| crystal | space group | theory | mean distance from Ag to its 2 nearest neighbours [Å] | mean distance from K to its 2 nearest neighbours [Å] |
|---|---|---|---|---|
| KAgB2O4 | Cm | GGA-PBEsol | 2.053 | 2.598 |